DFT results

- Y2(CN2)3 in R-3c, rhombohedral: DFT (r2SCAN) incompressibility 80 GPa